Co1 Cr2 Li2 O6 [C2/m, no. 12] by r²SCAN+U => magnetization M 0.45 μB/atom
Ru1 S8 Ta3 [Imm2, no. 44] by r²SCAN+rVV10 => magnetization M 0.00 μB/atom
La2 Mg3 [P4/mmm, no. 123] by r2SCAN meta-GGA => magnetization M 0.00 μB/atom
ordered Hf$_{0.25}$Ti$_{0.75}$ [Pmmn, no. 59] by r2SCAN meta-GGA => magnetization M 0.00 μB/atom
Na2Mn(SO4)2 [C2/c] by r²SCAN+U => magnetization M 0.00 μB/atom
Bi1 K3 Pu2 Se6 [C2/m, no. 12] by r²SCAN+rVV10 => magnetization M 0.00 μB/atom
KNaIrCl6 [P-31c] by r²SCAN+rVV10 => magnetization M 0.00 μB/atom
C6H12N2NiO6 [P21] by r²SCAN+U+rVV10 => magnetization M 0.07 μB/atom